{"formula": "zirconium germanate", "sg": "I4̄m2", "case": "under biaxial strain of +3% in the (110) plane", "xc": "LDA", "E_strained − E_unstrained [meV atom⁻¹]": 14.92, "average of the two in-plane principal stresses (tension taken as positive) [GPa]": 6.558}
{"formula": "HfNbTi2O8", "sg": "Cmm2", "case": "-2% uniaxial strain along [100]", "xc": "PBEsol", "lattice parameter a [Å]": 6.486, "unit-cell parameter b [Å]": 6.679, "cell parameter along the c axis [Å]": 6.131, "calculated density [g/cm3]": 6.191, "mean nearest-neighbour distance [Å]": 1.970, "minimum distance from O to its nearest neighbors [Å]": 1.927}
{"formula": "La3Ti2N3O4", "sg": "I-4m2", "case": "-2% uniaxial strain along [110]", "xc": "PBE", "mean transverse normal strain [%]": 0.589}
{"formula": "Mn₄O₃S₃", "sg": "R32", "case": "under biaxial strain of -1.5% in the (0001) plane", "xc": "PBE", "computed bandgap [eV]": 0.00}